Relaxed structures from a DFT study of these cases:
- the sublimation Mg2(C8H17N2)4(s) → Mg2(C8H17N2)4(g) (C8H17N2 has SMILES CC[N-]C(C)=NC(C)(C)C); molecular crystal, an ordered model of a disordered crystal
- the sublimation 1/2 Mg2(C8H17N2)4(s) → MgC16H34N4(g) (C8H17N2 has SMILES CC[N-]C(C)=NC(C)(C)C); molecular crystal, an ordered model of a disordered crystal
- solid Mg2(C8H17N2)4 (C8H17N2 has SMILES CC[N-]C(C)=NC(C)(C)C); molecular crystal, an ordered model of a disordered crystal
- gaseous Mg2(C8H17N2)4 (C8H17N2 has SMILES CC[N-]C(C)=NC(C)(C)C); an ordered model of a disordered crystal
- gaseous MgC16H34N4, the monomer of Mg2(C8H17N2)4 (C8H17N2 has SMILES CC[N-]C(C)=NC(C)(C)C); an ordered model of a disordered crystal

They can include metastable forms, forms that only their symmetry keeps from distorting, and reference structures, such as a clean host or a free molecule. Many lattices were held, and may come from another functional.

The crystal (Mg2(C8H17N2)4), relaxed in rev-vdW-DF2 with the lattice free:
{"group": "P2_1/c", "cell": {"a": 9.84, "b": 16.475, "c": 22.686, "beta": 90.32}, "sites": [["C", "4e", 0.0131, 0.1972, 0.5177], ["C", "4e", 0.0272, 0.6554, 0.3512], ["C", "4e", 0.0446, 0.6334, 0.6393], ["C", "4e", 0.0537, 0.7244, 0.3066], ["C", "4e", 0.0651, 0.2149, 0.6903], ["C", "4e", 0.0735, 0.1252, 0.4853], ["C", "4e", 0.1363, 0.6609, 0.5892], ["C", "4e", 0.1571, 0.655, 0.2194], ["C", "4e", 0.1656, 0.5056, 0.7707], ["C", "4e", 0.1722, 0.0539, 0.9975], ["C", "4e", 0.1837, 0.7286, 0.8241], ["C", "4e", 0.1843, 0.0875, 0.3949], ["C", "4e", 0.1848, 0.0667, 0.8045], ["C", "4e", 0.1951, 0.0028, 0.4203], ["C", "4e", 0.1954, 0.1464, 0.837], ["C", "4e", 0.2053, 0.5037, 0.1274], ["C", "4e", 0.2293, 0.5957, 0.1255], ["C", "4e", 0.2557, 0.5143, 0.469], ["C", "4e", 0.2725, 0.0536, 0.2956], ["C", "4e", 0.2869, 0.628, 0.2499], ["C", "4e", 0.3185, 0.1085, 0.2448], ["C", "4e", 0.3291, 0.1645, 0.0215], ["C", "4e", 0.3778, 0.1203, 0.0763], ["C", "4e", 0.3796, 0.7448, 0.9716], ["C", "4e", 0.4004, 0.0088, 0.3181], ["C", "4e", 0.4375, 0.1943, 0.5976], ["C", "4e", 0.4455, 0.1667, 0.827], ["C", "4e", 0.4524, 0.1701, 0.7592], ["C", "4e", 0.4625, 0.7342, 0.6485], ["C", "4e", 0.4705, 0.1298, 0.4997], ["C", "4e", 0.4741, 0.2115, 0.5327], ["C", "4e", 0.5, 0.5851, 0.6492], ["H", "4e", 0.0092, 0.5806, 0.0228], ["H", "4e", 0.0174, 0.6794, 0.3963], ["H", "4e", 0.0238, 0.5678, 0.6337], ["H", "4e", 0.0304, 0.6767, 0.9403], ["H", "4e", 0.0436, 0.1622, 0.7186], ["H", "4e", 0.0674, 0.123, 0.1602], ["H", "4e", 0.0688, 0.7256, 0.0082], ["H", "4e", 0.0694, 0.0532, 0.9776], ["H", "4e", 0.0805, 0.0293, 0.2515], ["H", "4e", 0.0808, 0.193, 0.645], ["H", "4e", 0.0847, 0.6523, 0.5465], ["H", "4e", 0.0902, 0.244, 0.5278], ["H", "4e", 0.0975, 0.066, 0.7741], ["H", "4e", 0.0996, 0.0107, 0.6148], ["H", "4e", 0.1002, 0.6399, 0.6818], ["H", "4e", 0.1009, 0.5128, 0.9437], ["H", "4e", 0.1104, 0.6107, 0.3516], ["H", "4e", 0.1241, 0.546, 0.8048], ["H", "4e", 0.1478, 0.0947, 0.5148], ["H", "4e", 0.157, 0.04, 0.0449], ["H", "4e", 0.1605, 0.2427, 0.7059], ["H", "4e", 0.1631, 0.7256, 0.594], ["H", "4e", 0.1648, 0.6917, 0.8639], ["H", "4e", 0.1674, 0.0178, 0.8368], ["H", "4e", 0.203, 0.5732, 0.4721], ["H", "4e", 0.2101, 0.5437, 0.7358], ["H", "4e", 0.2121, 0.5436, 0.8868], ["H", "4e", 0.2129, 0.6871, 0.7882], ["H", "4e", 0.216, 0.6166, 0.0794], ["H", "4e", 0.2219, 0.0206, 0.6722], ["H", "4e", 0.2313, 0.6256, 0.5889], ["H", "4e", 0.2326, 0.1451, 0.2286], ["H", "4e", 0.2693, 0.6104, 0.2959], ["H", "4e", 0.2704, 0.7317, 0.3342], ["H", "4e", 0.2729, 0.5005, 0.4221], ["H", "4e", 0.2744, 0.0284, 0.5972], ["H", "4e", 0.2767, 0.0518, 0.7801], ["H", "4e", 0.2782, 0.5005, 0.9531], ["H", "4e", 0.3068, 0.7014, 0.9519], ["H", "4e", 0.3114, 0.1359, 0.1137], ["H", "4e", 0.3295, 0.177, 0.6009], ["H", "4e", 0.3331, 0.5763, 0.227], ["H", "4e", 0.337, 0.6085, 0.1365], ["H", "4e", 0.3517, 0.7461, 0.518], ["H", "4e", 0.3565, 0.5207, 0.49], ["H", "4e", 0.3573, 0.7283, 0.6644], ["H", "4e", 0.3583, 0.0719, 0.2081], ["H", "4e", 0.3619, 0.6776, 0.25], ["H", "4e", 0.3667, 0.6968, 0.4486], ["H", "4e", 0.3693, 0.1019, 0.504], ["H", "4e", 0.3727, 0.0542, 0.0704], ["H", "4e", 0.3786, 0.5463, 0.8435], ["H", "4e", 0.3927, 0.5771, 0.662], ["H", "4e", 0.3942, 0.1218, 0.7371], ["H", "4e", 0.3992, 0.1498, 0.26], ["H", "4e", 0.4122, 0.2284, 0.7432], ["H", "4e", 0.4413, 0.6647, 0.7554], ["H", "4e", 0.4428, 0.0324, 0.834], ["H", "4e", 0.4533, 0.5874, 0.9821], ["H", "4e", 0.4551, 0.2467, 0.6266], ["H", "4e", 0.4614, 0.7319, 0.6], ["H", "4e", 0.4619, 0.0496, 0.3461], ["H", "4e", 0.4628, 0.5099, 0.7803], ["H", "4e", 0.4823, 0.1361, 0.0886], ["H", "4e", 0.4912, 0.1385, 0.4524], ["H", "4e", 0.4943, 0.0845, 0.8993], ["H", "4e", 0.4973, 0.2061, 0.3382], ["H", "4e", 0.4992, 0.1436, 0.6149], ["Mg", "4e", 0.0545, 0.1948, 0.336], ["Mg", "4e", 0.2353, 0.2329, 0.9301], ["N", "4e", 0.055, 0.6948, 0.2455], ["N", "4e", 0.0816, 0.1809, 0.8599], ["N", "4e", 0.1361, 0.6414, 0.1617], ["N", "4e", 0.1366, 0.1488, 0.4293], ["N", "4e", 0.2103, 0.1077, 0.3396], ["N", "4e", 0.2283, 0.1341, 0.9881], ["N", "4e", 0.3093, 0.1857, 0.8498], ["N", "4e", 0.3747, 0.2366, 0.0025]]}

A free molecule (32 C, 68 H, 2 Mg and 8 N atoms), relaxed in rev-vdW-DF2:
110
pbc="F F F"
H 5.619 -0.798 0.203
H 5.5 -2.43 0.919
H 4.329 -1.154 1.367
H -5.227 -1.814 -1.281
H -4.775 -2.394 -2.909
H -4.017 -0.926 -2.225
H 3.867 3.353 -2.178
H 3.932 3.652 -3.934
H 4.927 2.371 -3.21
H 0.605 2.068 -3.476
H 1.476 3.503 -4.082
H 1.357 3.199 -2.325
H 3.759 0.695 -4.951
H 2.738 2.019 -5.549
H 1.988 0.54 -4.888
H -4.294 -1.24 4.929
H -5.005 -1.856 3.422
H -4.339 -0.211 3.474
H -3.277 -3.901 3.628
H -2.567 -3.162 5.078
H -1.541 -3.516 3.66
H -0.742 -1.157 3.852
H -1.879 -0.824 5.187
H -1.87 0.215 3.734
H 2.563 2.941 -0.404
H 2.339 4.325 0.709
H 0.92 3.421 0.097
H 3.72 1.63 2.894
H 3.991 3.213 2.139
H 4.08 1.728 1.152
H 0.203 3.131 2.468
H 1.671 3.943 3.07
H 1.226 2.335 3.683
H -1.24 3.775 0.381
H -2.92 4.371 0.359
H -2.15 3.819 -1.144
H -4.29 2.168 -1.327
H -4.871 2.649 0.279
H -4.481 0.939 -0.052
H -3.164 1.066 2.057
H -3.413 2.829 2.242
H -1.757 2.151 2.201
H 1.077 -3.354 -0.282
H -0.563 -3.359 0.419
H 0.677 -4.47 1.052
H -0.162 -2.737 -2.23
H 0.365 -2.468 -3.914
H 1.344 -1.842 -2.564
H 5.652 -0.498 -2.074
H 5.108 0.463 -3.462
H 4.748 -1.273 -3.386
H -5.097 -3.195 0.551
H -4.672 -3.367 2.264
H -3.896 -4.399 1.045
H 2.14 0.632 3.758
H 2.928 -0.804 3.082
H 1.316 -0.945 3.795
H -2.609 2.488 -2.471
H -2.935 0.85 -3.063
H -1.422 1.654 -3.503
H 4.584 -2.466 -1.412
H 3.327 -2.816 -0.228
H -3.642 -3.801 -1.173
H -2.468 -2.902 -2.131
H 0.426 -2.6 2.628
H 2.036 -2.569 1.885
H -0.028 -0.049 -3.721
H -1.508 -0.948 -3.336
N 3.137 -0.936 -1.08
N -2.67 -2.171 -0.201
N 2.66 0.893 -2.29
N -2.546 -1.649 1.978
N 1.473 1.091 1.138
N -1.811 1.154 -0.212
C 4.915 -1.577 0.536
C -4.387 -1.934 -1.985
C 3.948 2.865 -3.162
C 1.474 2.719 -3.308
C 2.826 1.245 -4.768
C -4.191 -1.242 3.831
C -2.538 -3.167 3.976
C -1.76 -0.819 4.092
C 1.964 3.327 0.435
C 3.546 2.217 1.983
C 1.244 2.968 2.784
C -2.234 3.621 -0.066
C -4.176 1.979 -0.252
C -2.772 2.058 1.786
C 0.51 -3.456 0.656
C 0.311 -2.014 -2.912
C 4.829 -0.349 -2.789
C -4.269 -3.382 1.25
C 1.96 -0.288 3.197
C -2.146 1.523 -2.687
C 3.981 -2.009 -0.603
C -3.262 -2.78 -1.372
C 2.768 1.889 -3.365
C -2.79 -1.747 3.424
C 2.052 2.358 1.624
C -2.737 2.202 0.257
C 0.96 -2.414 1.674
C -0.49 -0.718 -2.966
C 3.527 -0.099 -2.053
C -3.156 -2.375 1.032
C 1.362 -0.031 1.831
C -1.493 0.902 -1.472
N 0.721 -1.048 1.184
N -0.553 -0.072 -1.646
Mg 1.383 0.136 -0.731
Mg -1.289 -0.762 0.472

A free molecule (16 C, 34 H, 1 Mg and 4 N atoms), relaxed in rev-vdW-DF2:
55
pbc="F F F"
H 3.265 1.608 1.347
H 4.654 2.278 0.449
H 4.001 0.673 0.022
H 2.764 -2.333 -1.838
H 1.166 -2.696 -2.536
H 2.367 -4.001 -2.333
H -2.681 2.403 -0.716
H -3.573 2.358 -2.262
H -2.086 3.319 -2.12
H -2.018 -1.026 -2.064
H -3.551 -0.13 -2.278
H -2.709 -0.104 -0.701
H -1.054 1.941 -4.161
H -2.57 1.02 -4.255
H -1.018 0.167 -4.029
H -0.124 1.552 2.639
H -1.585 1.391 3.656
H -1.699 1.185 1.884
H 0.324 -1.762 4.357
H -0.394 -0.292 5.051
H 1.058 -0.177 4.018
H -2.756 -1.069 2.175
H -2.688 -0.821 3.942
H -2.032 -2.309 3.226
H 0.755 4.03 -1.663
H -0.24 3.352 -2.975
H 1.529 3.143 -2.982
H -0.226 -3.238 3.1
H 1.223 -3.818 2.243
H -0.379 -4.122 1.562
H 2.544 3.367 -0.302
H 3.277 2.437 -1.62
H 0.633 -4.146 -0.551
H 2.224 -3.786 0.144
N 1.564 1.537 -0.747
N 0.887 -2.138 0.089
N -0.485 1.034 -1.517
N -0.101 -0.89 1.675
C 3.731 1.688 0.352
C 1.961 -3.085 -1.88
C -2.568 2.381 -1.811
C -2.563 -0.107 -1.793
C -1.588 1.069 -3.758
C -1.067 0.997 2.768
C 0.101 -0.704 4.157
C -2.141 -1.226 3.075
C 0.632 3.171 -2.343
C 0.22 -3.381 2.114
C 2.767 2.332 -0.639
C 1.413 -3.358 -0.483
C -1.761 1.134 -2.227
C -0.785 -0.509 2.91
C 0.54 1.895 -1.54
C 0.323 -2.107 1.309
Mg 0.521 -0.128 -0.14

A free molecule (16 C, 34 H, 1 Mg and 4 N atoms), relaxed in rev-vdW-DF2:
55
pbc="F F F"
H -0.026 -3.422 -1.842
H -1.336 -4.205 -2.767
H -1.662 -3.53 -1.147
H -3.158 -0.134 2.26
H -3.67 -1.386 3.425
H -3.155 -1.849 1.78
H 0.887 2.858 -2.109
H -0.099 4.347 -2.115
H -0.483 3.019 -3.232
H -0.486 4.174 0.337
H 0.543 2.713 0.37
H -1.103 2.657 1.055
H -2.948 2.937 -2.209
H -2.502 4.268 -1.12
H -3.109 2.729 -0.449
H 2.628 -0.955 -1.255
H 4.135 -0.099 -0.817
H 2.569 0.764 -0.779
H 3.498 -2.323 2.136
H 4.633 -1.889 0.84
H 3.107 -2.731 0.449
H 2.96 1.439 1.603
H 4.544 0.618 1.531
H 3.409 0.249 2.847
H -1.248 0.317 -4.236
H -2.046 1.767 -3.58
H -2.882 0.195 -3.574
H 2.398 -1.374 3.534
H 0.944 -2.36 3.829
H 0.95 -0.649 4.275
H -0.901 -1.921 -3.661
H -2.531 -2.029 -2.971
H -1.364 -0.61 3.959
H -1.361 -2.317 3.483
N -1.134 -0.962 -1.781
N -0.61 -0.986 2.01
N -0.988 1.177 -1.112
N 1.406 -0.711 1.057
C -1.1 -3.377 -2.082
C -2.961 -1.158 2.615
C -0.137 3.25 -2.215
C -0.489 3.077 0.242
C -2.485 3.173 -1.241
C 3.064 -0.201 -0.581
C 3.564 -1.968 1.099
C 3.478 0.482 1.776
C -1.909 0.693 -3.439
C 1.306 -1.366 3.518
C -1.453 -2.03 -2.702
C -1.519 -1.289 3.093
C -1.043 2.639 -1.126
C 2.856 -0.614 0.888
C -1.337 0.331 -2.089
C 0.725 -1.014 2.169
Mg -0.371 -0.415 0.049
